InGeTe3 in P2_1/m
functional: r²SCAN
remark: doubtful: it includes the strain energy of another functional's geometry
ΔHf: -0.15 eV atom⁻¹

CrFe5Cu2 in I4/mmm
functional: GGA-PBEsol
remark: doubtful
ΔHf: 0.12 eV atom⁻¹